Formula & System & Theory & Remark & Surface preparation energy (distortion to the adsorption geometry) [eV] & Molecular deformation energy on adsorption [eV] & Adsorbate-surface interaction energy E_int at the adsorbed geometry [eV] & E_ads,nl (nonlocal dispersion part of the adsorption energy) [eV] \\
\hline
Hf(OMe)4 adsorbed on amorphous SiO2 with 4.1 OH per nm² & coverage 0.69 per nm², intact & r2SCAN+rVV10 & one small patch, and a learned potential made the glass; the surface is metastable, as it has a lower form & 1.55 & 0.77 & -3.70 & -0.75 \\